crystal	symmetry	functional	result
Hf2TiSnS8	Cm	r²SCAN	CBM effective mass 0.56 m₀
ordered InSbSe0.25S0.25Te2.5	P1	PBE+D3(BJ)	volumetric mass density 6.442 g/cc; mean nearest-neighbour distance 2.858 Å; lattice parameter a 8.469 Å; b-axis length 8.526 Å; lattice parameter c 9.945 Å; mean bond length at the Se site for 3-fold coordination 2.829 Å